First-principles data

α-cristobalite SiO₂(101) at a single-silanol coverage of 4.9 groups/nm², etch step (*O)3Si(NH2) + H2O(g) → (*O)2Si(NH2)(OH) + *OH (H2O breaking the Si-O back bond), lateral cell size: 1.63 nm²; transition-state theory on HSE06-D3(BJ)//r²SCAN+rVV10 (remark: r2SCAN+rVV10 missed its lab check on barriers); log10 of the rate constant of crossing the barrier in s⁻¹ (from the adsorbed state, 25 °C) -18.4; log10 of the rate constant of crossing the barrier in s⁻¹ (from the adsorbed state, 250 °C) -5.3; log10 of the rate constant of crossing the barrier in s⁻¹ (from the adsorbed state, 600 °C) 1.8